DFT results

crystal	space group	method	elastic tensor component C11 [GPa]	elastic tensor component C12 [GPa]	elastic tensor component C13 [GPa]	elastic tensor component C33 [GPa]	elastic tensor component C44 [GPa]	elastic tensor component C66 [GPa]
LaCuNb2O7Br	P4/mmm	r2SCAN meta-GGA	271	47.9	124	309	37.1	54.1